[rSCAN] AlCoZn (#216): volume per atom = 14.5 Å^3/atom